DFT results

At the HSE06 on r2SCAN geometries level, an O atom (bonded to 4 In; 3.58 Å from the defect) at an O vacancy with one H 3.6 Å away (charge -1; as H on metal; the missing O was bonded to 2 In, 1 Ga and 1 Zn; the metals nearest to the vacant site are Zn at 1.8 Å, In at 1.8 Å, Zn at 2.5 Å, In at 2.7 Å and In at 3.5 Å) in amorphous phase of In-Ga-Zn-O with 4:1:1 cation stoichiometry (remark: such values missed their lab check; a learned potential made the glass; it may ionize in a larger cell; metals trap two of the electrons, and in HSE06 such forms are almost never as stable as charge +1) shows a quadrupole coupling C_Q of ¹⁷O of 2.47 MHz.

At the r2SCAN molecular dynamics level, the recoil ejection of Br from the surface of HBr-modified a-HfO₂ (0.8 HBr per nm² added to the bare surface) (Br recoil perpendicular to and away from the surface, outermost site, 1 Br–Hf surface bond, cell area 1.19 nm², 0 K) (remark: not checked against measurements; it probably comes clear as an ion, and the cost of making it neutral is counted; the fragment may still share charge with the slab where its flight was stopped; a learned potential made the glass) shows a threshold recoil energy of 5.52 eV and a ratio of the threshold recoil energy to the frozen-atom removal energy of 1.11.

According to HSE06 on r2SCAN geometries, a Zn atom (bonded to 3 O; to 4 O without the defect; 1.90 Å from the defect) at an O vacancy (charge 0; the missing O was bonded to 4 Zn; nearest metals Zn at 1.5 Å, Zn at 1.8 Å, Zn at 1.9 Å, Zn at 2.5 Å and Zn at 3.3 Å) in amorphous GaZnO_x (Ga/Zn = 1/5) (remark: such values missed their lab check; a learned potential made the glass) has a quadrupole coupling C_Q of ⁶⁷Zn of -14.1 MHz.

According to r2SCAN+rVV10//rev-vdW-DF2, the splitting of surface-bound HCOOH into surface-bound CHOH and O on the rhodium (111) surface already carrying 1.9 ethylcyclopentadienyl ligands per square nanometer (simulation cell of 1.57 nm² in the surface plane) (remark: not checked against measurements; the slab's lower magnetic state isn't used) has a reaction energy (each species adsorbed separately) of 0.23 eV.

At the HISS level, lead substituting for magnesium in rock-salt MgO (overall spin moment 1 μB when the defect charge is +1, 0 μB when it is 0) (remark: such values missed their lab check) shows a relaxation energy (charge +1, from the geometry of charge 0) of 1.26 eV, a Huang Rhys factor (charge +1, from the geometry of charge 0) of 15, an effective phonon energy (charge +1, along the +1/0 configuration coordinate) of 78 meV, a relaxation energy (charge 0, from the geometry of charge +1) of 1.36 eV, a Huang Rhys factor (charge 0, from the geometry of charge +1) of 16 and an effective phonon energy (charge 0, along the +1/0 configuration coordinate) of 81 meV.

At the LAK with a full core hole on r2SCAN geometries level, an O atom (neighbours Ga at 1.87 Å (which has 4 O), Ga at 1.96 Å (5 O), Ga at 2.00 Å (4 O), Ga at 2.25 Å (5 O); 2.92 Å from the defect) at an O vacancy (charge +2; the missing O was bonded to 3 Ga; nearest metals Ga at 2.3 Å, Ga at 2.3 Å, Ga at 2.9 Å, Ga at 3.0 Å and Zn at 3.3 Å) in amorphous GaZnO_x (Ga/Zn = 5/1) (convolved with a 1 eV broadening function, energies calibrated on the observed peak of ZnO) (remark: such values missed their lab check; a learned potential made the glass; includes a lasting rearrangement of the glass) shows an onset of the O K-edge absorption (where the cross-section reaches 0.25 Mb) of 532.12 eV, a centroid of the O K-edge absorption (over 528 to 548 eV) of 538.95 eV, a peak energy of the O K-edge absorption (1st of 2 peaks) of 536.7 eV and a peak energy of the O K-edge absorption (2nd of 2 peaks) of 541.2 eV.

According to DFT (r2SCAN), an In atom (bonded to 5 O; 2.74 Å from the defect) at interstitial H (charge +1; as a hydroxyl; nearest metals In at 2.6 Å, Zn at 2.6 Å, In at 2.7 Å, In at 2.7 Å and In at 3.0 Å) in amorphous InZnO_x (In/Zn = 2/1) (remark: such values missed their lab check, which had only other elements; a learned potential made the glass; includes a lasting rearrangement of the glass) has a quadrupole coupling C_Q of ¹¹⁵In of -223 MHz and a field-gradient asymmetry η of 0.65.

According to r2SCAN with semicore states, an O atom (bonded to 3 In at 2.04 to 2.11 Å) in amorphous phase of In-Ga-Zn-O with 10:1:1 cation stoichiometry (quenched sample no. 5, free of defects) (remark: such values missed their lab check; a learned potential made the glass) has a quadrupole coupling C_Q of ¹⁷O of -3.64 MHz.

At the r2SCAN ΔSCF on r2SCAN+rVV10 geometries level, an N atom (bonded to 2 C and Ti; one of 2 alike) of intact adsorbed Ti(NMe2)4 on clean C54-TiSi₂(001) (surface coverage 0.64 nm⁻²) (remark: its lab check passed, but had no case like this; the thin slab distorts; the surface is metastable, as it has a lower form; partly dissociated, with a bond stretched by over 18%) shows a core-level N 1s binding energy (from the Fermi level, calibrated to one measured line) of 397.87 eV.

According to rev-vdW-DF2, Ru(acac)3 adsorbed on Ru(10-15) precovered with 5.9 CO per nm² (1.69 nm² cell, acac: acetylacetonate) has a longest C-O bond length within the adsorbate of 1.39 Å and a C-H bond length within the adsorbate of 1.25 Å.

At the r2SCAN ΔSCF on r2SCAN+rVV10 geometries level, a C atom (in C2H5OZn; bonded to 3 H and C) of the adsorbed product of the step O-ZnEt* + H2O2 → O-Zn(OEt)* + H2O (earlier: ZnEt2 binds at O-H and loses Et as C2H6) on hydroxyl-covered wurtzite-type ZnO(0001) bearing 5.6 bridge-bonded OH groups per square nanometer (surface coverage 0.92 nm⁻²) (remark: its lab check passed, but had no case like this; the slab has an unscreened polarization field; the slab's own field lowers the top's lines by roughly 0.2 eV against the substrate's; the product may have lower forms) shows a core-level C 1s binding energy (from the vacuum level of the adsorbate-free surface, calibrated to one measured line) of 288.21 eV.

At the r2SCAN with HSE06 band edges level, zirconium substituting for silicon in Si₂CN₄ (space group Aea2) (remark: may be too deep; the carriers may be the host's own; a charge may not be stable; such peaks were too low in GaN) shows an emission peak if radiative (hole capture at charge -2) of 3.03 eV.

At the r2SCAN+rVV10 level, initially clean GaN(101̄0) after adsorption of 12.2 H atoms per nm² (lateral cell area of 0.99 nm²) shows a mean Bader charge (added H bonded to 1 Ga) of -0.41 e and a mean H-Ga bond length (added H bonded to 1 Ga) of 1.559 Å.

At the PBEsol on HSE06 geometries level, magnesium substituting for aluminum in theta-Al₂O₃ (space group C2/m) (charge +1, spin 1, on the Al site with 6 O at a mean 1.93 Å, about Cs symmetry, nucleus: O with 2 Al at 1.83 to 1.97 Å and 1 Mg at 2.11 Å, with the most spin, mean of 2 alike) shows an isotropic ¹⁷O hyperfine coupling a of -9.54 MHz, an axial ¹⁷O hyperfine coupling b (A∥ = a + 2b) of -34.8 MHz, a quadrupole coupling eQVzz/h of ¹⁷O of -6.65 MHz and a net spin on the atom (in its Voronoi cell) of 0.472 electrons.

At the DD-r2SCAN level, carbon substituting for oxygen in A-La₂O₃ (N↑ − N↓ equivalent to 1 μB at q = +5 and 0 μB at q = +4, higher-lying local minimum at q = +4) (remark: one charge is never the lowest (negative U); an unsure charge correction; such values missed their lab check) shows an emission width at 0 K (electron capture at charge +5) of 0.53 eV.

According to DFT (r2SCAN), chlorine substituting for tellurium in sphalerite ZnTe (overall spin moment 1 μB when the defect charge is 0, 0 μB when it is -1) (remark: one charge is never the lowest (negative U); one vibration describes it poorly; such values missed their lab check) has a Huang Rhys factor (charge 0, from the geometry of charge -1) of 44, an effective phonon energy (charge 0, along the 0/-1 configuration coordinate) of 11 meV, an effective phonon energy (charge -1, along the 0/-1 configuration coordinate) of 21 meV and an emission width at 0 K (hole capture at charge -1) of 0.13 eV.

According to DFT (LDA), t-phase Hf₀.₅Zr₀.₅O₂ (space group P42/nmc) with 6.25 cation% Mg and 6.25 cation% W (zero external stress, random alloy modelled by one Hf₁₄Zr₁₄Mg₂W₂O₆₄ SQS) (remark: not checked against measurements; the tetragonal cell is distorted, and is tetragonal only on average) has a shortest edge of the pseudocubic cell of 5.011 Å, a middle edge of the pseudocubic cell of 5.019 Å and a longest edge of the pseudocubic cell of 5.146 Å.

At the r2SCAN+rVV10 level, the etch reaction Ni(s) + 3 PF3(g) → Ni(PF3)3(g) of bulk-phase Ni (space group Fm-3m) shows an overall reaction energy per atom removed of -0.75 eV.

At the r2SCAN+rVV10 level, the removal of one surface atom as TiBr4(g) on initially clean anatase TiO₂(001) after adsorption of 7.0 HBr/nm² (lateral cell area of 1.28 nm²) (remark: not checked against measurements; a rebuilt layer, which a real surface needn't reach; an upper bound; the starting surface has a lower form) shows a removal energy (at the easiest site found, with any ligands taken from the surface) of 2.31 eV.

At the r2SCAN on HSE06 geometries level, cadmium substituting for germanium in rutile GeO₂ (charge -1, spin 1/2, about D2h symmetry, nucleus: Cd with 6 O at 2.07 to 2.11 Å, part of the defect and with the most spin) (remark: the isotropic part lacks core polarization) shows an isotropic ¹¹¹Cd hyperfine coupling a of 310 MHz and an axial ¹¹¹Cd hyperfine coupling b (A∥ = a + 2b) of 87.3 MHz.

According to HSE06 on r2SCAN+rVV10 geometries, HfO₂:Y (Pca2₁, 6.25% cation-site substitution, 1.56% of O sites vacant for charge balance) (polar-phase (001) in-plane lattice, ε∥ = -1%, this phase in its lowest-energy epitaxial orientation, single quasirandom Hf₃₀Y₂O₆₃ supercell) (remark: not checked against measurements) has a calculated band gap (counting any defect levels) of 4.94 eV.

At the RPBE//r2SCAN+rVV10 level, the reaction O-SiH2(NHtBu)* + iPrOH → O-SiH2(OiPr)* + tBuNH2 (co-reactant's ligand exchange; following O-H* + SiH2(NHtBu)2 → O-SiH2(NHtBu)* + tBuNH2; the grafted Si is bonded to one O of the surface) on hydroxylated α-cristobalite SiO₂(101) (single silanols, 4.9 OH/nm²) (periodic cell with a 1.63 nm² cross section) (remark: r2SCAN+rVV10 missed its lab check on barriers; a higher saddle may lie on the way; the by-product is still bonded) shows a reverse barrier (from the adsorbed products) of 0.24 eV.

According to hybrid DFT (HSE06), magnesium substituting for silicon adjacent to gallium substituting for silicon in 4H-SiC (4H polytype, charge 0, spin 3/2, on the hexagonal site of Si and the quasi-cubic site of Si, about Cs symmetry, nucleus: Mg with 4 C at 2.08 to 2.17 Å, part of the defect, 2.08 Å from the atom with the most spin) (remark: the isotropic part lacks core polarization) has an isotropic ²⁵Mg hyperfine coupling a of 9.36 MHz and an axial ²⁵Mg hyperfine coupling b (A∥ = a + 2b) of 0.51 MHz.

According to LAK on r2SCAN geometries, a Zn atom (bonded to 4 O at 1.92 to 2.00 Å) (the lower in coupling of 2 such) in amorphous InZnO_x (In/Zn = 1/2) (quenched sample no. 3, free of defects) (remark: such values missed their lab check; a learned potential made the glass) has a quadrupole coupling C_Q of ⁶⁷Zn of -20.0 MHz.

At the r2SCAN-D4/SMD//B3LYP-D4 level, the aqueous cleavage of the Si-Si bond of Si(SiH3)2F-SiH3 (a cluster model of silicon) by water (helped by NH3) (3 further explicit waters, etchant at 1 mol/L, associative path) (remark: this method missed its lab check; the change with temperature is unreliable) shows a log10 of the Eyring rate per bond in s⁻¹ (80 °C, 1 mol/L of etchant) of 4.1.

According to RPBE//r2SCAN+rVV10, the etch step (*N)(*O)2Si(NH2) + H2O(g) → (*O)2Si(NH2)(OH) + *NH (H2O breaking the Si-N back bond) on amorphous Si₂N₂O with 1.7 × 10¹⁴ NH₂/cm², 3.4 × 10¹⁴ OH/cm² and 3.4 × 10¹⁴ NH/cm² (attack on the 1.72 Å bond of the Si with pre-reaction bonds to O (1.63, 1.64 Å) and N (1.71, 1.72 Å), in a cell of 1.18 nm²) (remark: not checked against measurements; one patch of a glass that a learned potential made; one site of one small amorphous model; the surface is metastable, as it has a lower form) has an adsorption energy before reaction (negative if bound) of -0.30 eV and a reaction energy (from the separated reactants to the product, at the best site found) of 0.73 eV.

At the LAK on r2SCAN+rVV10 geometries level, As-substituted 2H-MoTe₂ (P63/mmc, 1% of Te replaced, N_As = 2.6×10²⁰ cm⁻³) (layered bulk crystal, periodic neutral dopants, pristine r2SCAN+rVV10 cell, no SOC) (remark: not checked against measurements) shows an energy of the conduction valley at K relative to the band edge (undoped host) of 0.171 eV, a change on doping in the energy of the conduction valley at K relative to the band edge of -0.011 eV, a depth of the valence valley at K below the valence band edge (undoped host) of 0.025 eV and a change on doping in the depth of the valence valley at K below the valence band edge of 0.049 eV.

At the DFT (r2SCAN) level, niobium substituting for gallium in zinc-blende GaP (space group F4̄3m) (lowest-energy configuration for each charge state) (remark: not checked against measurements) shows a transition level above valence band (+1/0) of 0.30 eV, a pressure coefficient of the transition level's height above the valence band (+1/0) of -8 meV/GPa and a pressure coefficient of the transition level's depth below the conduction band (+1/0) of -12 meV/GPa.

According to ωB97M-V/SMD//B3LYP-D4, the aqueous cleavage of the Si-Si bond of SiH₂-SiH₂ in the ring SiH₂(SiH₂)₅ (a cluster model of amorphous silicon) by F⁻ (3 extra explicit H2O, [etchant] = 1 M, associative pathway) (remark: this method missed its lab check) has a Gibbs energy of the product complex relative to the separated reactants (25 °C) of -29.4 kJ/mol.

According to HSE06 on r2SCAN geometries, 4H-SiC (P63mc) doped with 7.6×10²⁰ cm⁻³ Ti (1.56% of the C sublattice) (uncharged dopants in a regular array, each on a quasi-cubic site next to 4 silicon atoms, r2SCAN lattice as before doping, mirror-only site symmetry, SOC ignored) (remark: not checked against measurements) has a number of free carriers per dopant in the host's bands of 0.00 and a calculated band gap of the undoped host of 3.136 eV.

At the r2SCAN+rVV10 level, the band of the O-H stretch of OH bonded to Ga (the lower in wavenumber of 2 such; one mode per cell) at the reacting site after the step O-GaMe2* + H2O → O-GaMe(OH)* + CH4 (earlier: GaMe3 binds at O-H and loses Me as CH4) on amorphous InGaZnO4 with 6.9 OH per nm² (1.2 nm² cell) (remark: one small patch, and a learned potential made the glass; the product may have lower forms) shows a mean length of the stretching bonds of 0.967 Å and a Cartesian force constant between the bond's two atoms (along the bond) of 47.6 eV/Å².

At the optB88-vdW//rev-vdW-DF2 level, Al–ligand bond cleavage in Al(N(CH₃)₃)* to give Al* + N(CH₃)₃* on Pt(111) (remark: this method puts whole depositions too far uphill) shows a reaction energy (each species adsorbed separately) of 0.61 eV.